Ga1 In1 P1 Sb1(100) slab (Pmm2), 14.7 Å thick / DFT (PBEsol) / EA: 4.32 eV
Al1 As1 Ga2 N2 (Pm), neutral native As interstitial, 24-atom cell, chemical potentials of the pure elements / DFT (PBEsol) / formation energy: 4.30 eV
Ti5In2Sn (I4/mmm), neutral In-on-Ti antisite (next to 4 Sn and 8 Ti), 40-atom cell, from the pure elements / hybrid DFT (HSE06) (remark: doubtful: it includes the strain energy of another functional's geometry) / formation energy: 0.31 eV
CdGeO3 (R-3c) / SevenNet-l3i5+D3(BJ) (machine-learned potential) / Debye temperature from elastic wave velocities: 452.9 K
Ag4CdGe2S7 (Cc), Sn substituting for S (site 7 of 7), 1 in 14 / hybrid DFT (HSE06) / theoretical maximum bandgap in the neighbourhood of the Fermi energy: 1.315 eV / theoretical electronic gap between occupied and empty levels: 1.315 eV
Br2 H1 K1 (I4/mcm) / vdW-DF3-opt2 / mean atomic volume: 26.5 A^3/atom
La16 Mg9 Y2 (Cm), pair in the far arrangement / r²SCAN+SOC (remark: doubtful: it includes the strain energy of another functional's geometry) / pair interaction energy (negative = attractive): -0.025 eV
Ge1 Mg1 Sr1(100) slab (Pnma), 11.6 Å thick / SCAN (remark: doubtful: it includes the strain energy of another functional's geometry) / surface energy per unit area: 1.13 J m⁻²